DFT results

Crystal  Space group  Case  Theory  Remark  Result
bare Mo(110)  -  band of the W-F stretch of F bonded to Mo and W (2 modes per cell) at the reacting site before the step WF5* → WF4* + F* (earlier: WF6 dissociates at its bond to F), 1.1 nm² cell  r2SCAN+rVV10  -  average bond length for the stretching mode 1.977 Å; axial component of the bond's Cartesian interatomic force constant 12.8 eV/Å²
cleavage by aqueous HBr of the Ti–N bond in a Ti(OH)3-NHTi(OH)3 cluster modeling the oxidized surface of titanium nitride  -  explicit solvation by 3 extra waters, 1 molar etchant in preassociated form, bond from metal to entering group formed first  ωB97M-V/C-PCM//B3LYP-D4  this method missed its lab check; the change with temperature is unreliable; rough, as its top isn't a saddle; the metal has fewer neighbors than in many solids, so may react far more easily than its film; the metal may hold too few waters; ωB97M-V's barriers on metals are below measured ones; forms with a further bridge, which can be much lower, were left out  per-bond log10 TST rate (rate in s⁻¹) for 1 M preassociated etchant at T = 80 °C 8.3
sapphire (alumina)  -  Zr–La defect pair (Zr_Al–La_Al), charge +2, spin 1/2, about C1 symmetry, nucleus: Al with 6 O at 1.78 to 2.03 Å, 1.97 Å from the atom with the most spin  r2SCAN on HSE06 geometries  -  aluminum-27 nuclear quadrupole coupling eQV_zz/h 5.25 MHz; atomic spin population (Voronoi partitioning) -0.006 electrons
C on O's site near the interface of amorphous SiO2 on amorphous InGaZnO4  -  2.5 Å into the amorphous InGaZnO4 from interface 2  HISS  one site in one model; a metastable level in HSE06; includes a wider rearrangement of the stack; an unsure charge correction; its depth differs with its charge; the same calculation in HSE06 missed its lab check  (+3/+2) charge transition level above the VBM of amorphous InGaZnO4 2.22 eV
V_O near the a-Al2O3/1L-WSe2 interface  -  4-coordinate site (bonded to Al) in a-Al2O3, 4.1 Å away from interface 1, electron chemical potential at the single-layer WSe2 VBM, O2 molecules as reservoir  r2SCAN+rVV10  one site in one model; not checked against measurements  E_form(q = +1) 5.50 eV; E_form(q = 0) 7.01 eV
layered hexagonal Zn0.67Mg0.33O with Ga donors on 4.17% of the cation sublattice and compensating metal-site vacancies on 2.08% of it, flat layers imposed  -  σ = 0, single SQS configuration, Zn29Mg16Ga2O48  DFT (LDA)  not checked against measurements  lattice constant a 3.404 Å; c 4.287 Å
ZrO2  Pca21  Nb on Zr's site  DFT-r2SCAN  -  nearest-neighbor Nb-O distance (charge state -4) 2.11 Å; off-centre displacement of the Nb atom at charge -4 0.60 Å; nearest-neighbor Nb-O distance (charge state -5) 2.10 Å; off-centre displacement of the Nb atom at charge -5 0.64 Å
tantalum  P4_2/mnm, tetragonal  Zn substitutional, lowest-energy inequivalent site  DFT-r2SCAN  not checked against measurements  dissolution energy of Zn, referenced to bulk Zn -0.01 eV